Computed values

r2SCAN+rVV10 run on Hf3Zn5 in Cmcm finished: spin polarization P of the electric current (P < 0 for minority spin) = 0.00 %, √⟨v_F²⟩ = 3.83 10⁵ m/s, minimum plasma frequency over all directions = 3.26 eV, bulk resistivity times mean free path, ρ_0λ = 17.0 10⁻¹⁶ Ω m², best-axis resistivity scaling figure of merit ρ_0 × λ = 15.4 10⁻¹⁶ Ω m², ρλ along the worst axis = 18.7 10⁻¹⁶ Ω m²
r2SCAN+rVV10 run on BaBi2O6 in P-31m, no. 162 finished: κ_L along the highest-κ direction at 300 K (r2SCAN, BTE) = 4.89 W/m-K
HSE06 run on HfSi2O6 in C2/c, no. 15 finished: largest eigenvalue of the κ_l tensor at 300 K (HSE06 + BTE) = 14.30 W/m-K
the Boltzmann equation for a metal (r2SCAN, scaled by Ziman's formula, with PBEsol's spin-orbit correction) run on Pd3Pb2P in Cmc21 finished: electron-phonon resistivity at 77 K in the Ziman approximation = 7.86 uOhm cm
HSE06, with r2SCAN's spin-orbit correction run on Ba3SiO in Pnma finished: calculated band gap energy E_g of the photodiode material = 0.65 eV
r2SCAN run on Mg3PtCu2 in P-3m1 finished: G-modulus = 37 GPa, Young's modulus = 97 GPa
r2SCAN run on Th5Sc3 in P4/mmm, no. 123 finished: bulk modulus B_0 = 56 GPa
HSE06 run on LiRuF6 in R-3 finished: calculated energy band gap = 3.63 eV
r2SCAN run on MoRe3 in Fm-3m, no. 225 finished: spin polarization P of the electric current (P < 0 for minority spin) = 0.00 %, minimum plasma frequency over all directions = 10.10 eV, max. eigenvalue of the ω_p tensor = 10.10 eV, bulk resistivity times mean free path, ρ_0λ = 4.2 10⁻¹⁶ Ω m², best-axis resistivity scaling figure of merit ρ_0 × λ = 4.2 10⁻¹⁶ Ω m², ρλ along the worst axis = 4.2 10⁻¹⁶ Ω m²
r2SCAN+rVV10 run on Hf2CuGa3 in Cm, (010) surface finished: work function φ = 4.51 eV
r2SCAN run on ordered Ga0.75Al0.25N in Pm, no. 6, (001)-oriented surface finished: surface formation energy = 1.89 J/m²
r2SCAN run on Fe4Ge3As in Pm, no. 6 finished: G-modulus = 70 GPa, Young's modulus = 177 GPa
r2SCAN+U run on Sr2FePdO6 in P2_1/c, no. 14 finished: D_calc = 5.98 g cm⁻³, energy above the convex hull of competing phases = 39 meV per atom, electronic density of states at the Fermi level N(E_F) = 0.80 per eV per atom
HSE06 run on La3Ga5HfO14 in P321 finished: magnetic moment per atom = 0.00 Bohr magnetons per atom
HSE06 run on In2TiF6 in P-3m1 finished: calculated energy band gap = 3.61 eV
PBEsol run on Co2ZnSi in P4/mmm, no. 123 finished: bulk modulus B_0 = 207 GPa
r2SCAN+U with the gap of HSE06, with independent particles run on Fe13Ti7O30 in P1, no. 1 finished: film extinction coefficient at 193 nm = 1.19, film n at 193 nm = 2.07
r2SCAN+rVV10 run on HfH2Te in R3m, no. 160 finished: magnetic moment per atom = 0.00 Bohr magnetons per atom
DD-r2SCANH with spin-orbit coupling run on BaZnAsH in P4/nmm, no. 129 finished: calculated energy band gap = 1.03 eV
r2SCAN+U run on NaBi2FeO6 in P2_1, no. 4 finished: volume per atom = 12.7 A^3/atom
r2SCAN, for the best-conducting or the mean polarisation run on Sr2RhGa in R3m finished: lowest plasmon energy ħω_p (highest-conductivity or averaged polarization) = 5.26 eV
r2SCAN+rVV10 run on Sr4LaTi5O15 in C2/m, no. 12 finished: G-modulus = 119 GPa, Young's modulus = 296 GPa
r2SCAN+rVV10 run on NaCu2Te2 in P-3m1, no. 164 finished: D_calc = 5.84 g cm⁻³, energy above the convex hull of competing phases = 9 meV per atom, cohesive energy = 3.27 eV atom⁻¹, electronic density of states at the Fermi level N(E_F) = 0.56 per eV per atom
r2SCAN+rVV10 run on Sn2Te3 in R-3m, no. 166 finished: formation energy from the elements = -0.23 eV atom⁻¹